Computed values

- CsTi₂OSe₂ in P4/mmm: r2SCAN shear modulus 37 GPa, Young's modulus 90 GPa
- MgAl₂SnN₄ in I-42m: r2SCAN volume 12.0 Å³ per atom
- Rb₂CuTaTe₄ in Fddd, neutral vacancy on the tellurium sublattice (VTe), at the Te-rich extreme: r²SCAN+rVV10 formation energy 3.06 eV
- ternary skutterudite Rh₂Ge₃S₃(10-11) slab in R-3: r2SCAN surface energy 0.99 J/m²
- Y4HfN4 in I4/m: r2SCAN calculated band gap 0.00 eV
- LiMgAlSe₃(010) slab in Cm: r2SCAN surface energy 0.46 J/m²
- Zr₅B₆ in Cmmm: r2SCAN volume 12.7 Å³ per atom
- Cu₂ZnGeSe₂S₂ in Pmn2₁: r2SCAN electron effective mass 0.17 electron masses
- Heusler Co2MnGa in Fm-3m, (110) surface, sites: 1: RPA, on RPBE's structures adsorption energy of F in the RPA -1.08 eV
- sulvanite Cu₃NbTe₄ in P-43m: r2SCAN formation energy -0.36 eV per atom
- P₄O₉ (tetraphosphorus nonaoxide) in R-3c: r²SCAN+rVV10 density 2.79 g/cm³, energy above competing phases 48 meV/atom, cohesive energy 5.11 eV/atom
- RuSi₂(211) slab in Cmce: r²SCAN+rVV10 surface energy 2.17 J/m²